DFT results

When the point defect Se_P in CdGeP₂ chalcopyrite (substitution level 1/16) is calculated with DFT-PBEsol, the substitution energy is 0.30 eV.
We ran DFT (r2SCAN) on Rh substituting for Pt in A15 Nb3Pt in Pm-3n (1 in 8) and found that its substitution energy is 0.54 eV.
We ran r²SCAN+SOC on the point defect Pt_Ge in Ti₅Ge₃ in #193 (substitution level 1/12) (remark: doubtful: it includes the strain energy of another functional's geometry) and found that its substitution energy is 0.19 eV.
We ran vdW-DF-cx on Bi substituting for Se (site 4 of 5) in In2Se5 in P1 (1 in 20) (remark: doubtful: it includes the strain energy of another functional's geometry) and found that its substitution energy is 0.63 eV.
When the point defect Mn_Fe in FeIr₂Pt in #119 (substitution level 1/8) is calculated with DFT (r2SCAN), the substitution energy is -0.57 eV.
When the point defect Cl_Se (next to 3 Cd and 1 Zn) in ordered Cd₀.₇₅Zn₀.₂₅Se₀.₅Te₀.₅ in #6 (substitution level 1/8) is calculated with TM (remark: doubtful: it includes the strain energy of another functional's geometry), the substitution energy is 0.73 eV.
We ran rev-vdW-DF2 on the point defect Fe_V (next to 3 Ge and 7 Si) in ordered VMoGe₁.₅Si₂.₅ in #38 (substitution level 1/6) (remark: doubtful: it includes the strain energy of another functional's geometry) and found that its substitution energy is 0.84 eV.
We ran HSE06+D3(BJ) on the point defect Br_Te (next to 1 Mo and 2 Nb) in NbMo₃Se₆Te₂ in #1 (substitution level 1/4) (remark: doubtful: it includes the strain energy of another functional's geometry) and found that its substitution energy is -1.27 eV.
We ran hybrid DFT (HSE06) on the point defect Hg_Al in H₆AlO₄I in #15 (substitution level 1/4) and found that its substitution energy is 9.56 eV.
When the point defect Cd_W in WPt₂ in #71 (substitution level 1/9) is calculated with DFT (r2SCAN), the substitution energy is 0.97 eV.
When O substituting for C (site 1 of 3) in TiHfCN in P4mm (1 in 12) is calculated with DFT-PBEsol, the substitution energy is -3.69 eV.
When the point defect Bi_Se (site 3 of 4) in Cd₅HgSe₆ in #146 (substitution level 1/12) is calculated with DFT (r2SCAN), the substitution energy is 2.76 eV.